[LDA] Li2SrSnTe3Se (space group Cm): ΔH_mix relative to Li2SrSnSe4 (I-42m) and Li2SrSnTe4 (I-42m) = 7.646 meV/atom
[r²SCAN+D3(BJ)-ATM] Li2SrSnTe2Se2 (space group Fmm2) (remark: doubtful: it includes the strain energy of another functional's geometry): ΔH_mix relative to Li2SrSnSe4 (I-42m) and Li2SrSnTe4 (I-42m) = 15.84 meV/atom